Calculated properties

crystal & functional & work of interfacial separation [J/m²] & shortest nearest-neighbour distance across the interface [Å] & potential step due to the interface dipole [eV] \\
\hline
monoclinic V2O5(001)/rhombohedral CrI3(0001) & r2SCAN+rVV10 & 0.20 & 3.22 & 1.31 \\